DFT results

The (10-11) surface of Li2HfN2 in P-3m1 (5.0 Å film) was studied in PW91, where its ionisation energy equals 2.5 eV.